First-principles data

Formula & Case & Functional & Remark & Result \\
\hline
amorphous InGaZnO4 of low density (5.53 g/cm³) & O atom (neighbours Ga at 1.85 Å (which has 4 O), Zn at 1.90 Å (5 O), Zn at 1.92 Å (3 O); 2.61 Å from the defect) at an O vacancy holding two H (charge +1; as two H on metals; the missing O was bonded to 1 Ga and 2 Zn; nearest metals Zn at 1.8 Å, Ga at 2.2 Å, Zn at 2.5 Å, Zn at 3.3 Å and Ga at 3.7 Å) & HSE06 on r2SCAN geometries & a learned potential made the glass; the structure isn't a minimum in HSE06; this form is never the stable one in HSE06 & ¹⁷O a$_{iso}$ -19.3 MHz; smallest-magnitude ¹⁷O A-tensor principal component 7.0 MHz; intermediate-magnitude ¹⁷O A-tensor principal component 7.2 MHz; principal ¹⁷O hyperfine coupling constant of largest magnitude -72.0 MHz \\
CF$_{2}$ICF$_{2}$ + F⁺ + 2e⁻ channel in the electron ionization of gas-phase C$_{2}$F$_{5}$I & parent molecule: pentafluoroiodoethane & ωB97M-V//ωB97X-D3(BJ) & - & thermodynamic threshold energy at 0 K 22.69 eV \\
the sublimation Cu2(C10H17N2)2(s) → Cu2(C10H17N2)2(g) (C10H17N2 has SMILES CC1(C)CC2CC(C)(C)[N-]C2=N1) & molecular crystal, space group Pbca, 4 formula units per primitive cell & rev-vdW-DF2 & this method missed its lab check on differences between like compounds; probably too high, as the crystal has no thermal expansion or disorder & subl. entropy (298 K, 1 bar) 232 J/(mol K) \\
Al(111) with 3.6 I per nm² on its terrace & etch step *AlI + *I → AlI2(g) (the Al is an adatom, and takes I from the terrace), 1.10 nm² cell & r2SCAN+rVV10 & not checked against measurements; another form of the site takes a further ligand with no barrier; other bonds change too & ΔE to the adsorbed final state, prior to desorption -0.30 eV \\
amorphous indium gallium zinc oxide with an atomic ratio of In:Ga:Zn = 2:1:1 & O atom (bonded to 3 In and 1 Ga; 2.73 Å from the defect) at interstitial H (charge +1; as a hydroxyl; nearest metals Ga at 2.3 Å, In at 2.4 Å, Ga at 2.5 Å, Ga at 2.8 Å and In at 3.0 Å) & LAK on r2SCAN geometries & such values missed their lab check; a learned potential made the glass & ¹⁷O C_Q -1.59 MHz \\
Al/Co-terminated CoAl(110) bearing a Me-amd adlayer & 0.91 nm² cell, Me-amd: N,N'-dimethylacetamidinate & rev-vdW-DF2 & - & work function at an adsorbate density of 4.4 nm⁻² 1.92 eV; average Bader charge per adsorbate at a coverage of 4.4 nm⁻² -0.88 e \\
Al self-diffusion along the coincidence interface of Al(111) with N-terminated TiN(111) & 13:12 heterointerface supercell, azimuthal angle 16.1°, misfit strain of -1.7% and -1.7% accommodated in TiN & DFT (PBEsol) & the same calculation in r2SCAN missed its lab check; an idealized interface; may depend on the cell's width; the interface's composition is only metastable; the clean interface may be only metastable & aluminum vacancy formation energy -0.53 eV \\
a-Al$_{2}$O$_{3}$ with a surface OH coverage of 7.2 per nm² & reaction BuPO3H2 → O2P(OH)Bu* + H* (by O-H scission; BuPO3H2 = butylphosphonic acid), 10 Pa gas pressure, 1.11 nm² cell & transition-state theory on HSE06-D3(BJ)//r2SCAN+rVV10 & r2SCAN+rVV10 missed its lab check on sticking probabilities; one patch of a glass that a learned potential made; other bonds change too; the slab has a lower form; with estimated vibrations & log10 of the first-order rate constant for reaction of the adsorbed species, in s⁻¹, at 250 °C 7.6 \\
substrate-free Hf$_{0.5}$Zr$_{0.5}$O$_{2}$ film with a thickness of 2 cation layers, cut parallel to the (001) plane of the polar Pca21 crystal & polarized along c, alternating planes of hafnium and zirconium, F⁻ attached to the positive face and fluorine substituted for oxygen on the negative face, 1 of each per 26 Å² & r2SCAN+rVV10 & the same calculation in HSE06 missed its lab check; it may have no barrier to the lower form; only metastable; the k-mesh can miss a band edge & bulk-referenced ionization potential of the positively polarized surface 7.77 eV; bulk-referenced IP on the negative side of the polarization 7.74 eV \\
H$_{2}$S adsorbed on hydroxylated monoclinic HfO$_{2}$(001) with 7.6 × 10¹⁴ bridging OH per cm² & 0.95 intact molecules per nm² & HSE06-D3//r2SCAN+rVV10 & not checked against measurements & ΔE$_{ads}$ (negative means binding) -0.69 eV \\
single gas-phase pair of neutral Sc and Sb atoms & for the lowest-energy unrestricted determinant found & scalar-relativistic ωB97M-V & unlike r2SCAN's & number of unpaired electrons (n$_{α}$ − n$_{β}$) at r = 1.5 Å 0.00 \\
Cl at the Σ13 symmetric tilt grain boundary of fcc Cu with boundary plane (431) and tilt axis [$\bar{1}$11] & ground-state solute position, one solute per 0.98 nm² of boundary & DFT (r2SCAN) & - & r$_{min}$(Cl–Cu) measured from the solute 2.30 angstrom; Bader partial charge of the Cl impurity atom -0.61 e; Voronoi volume of the Cl solute 13.5 Å³ \\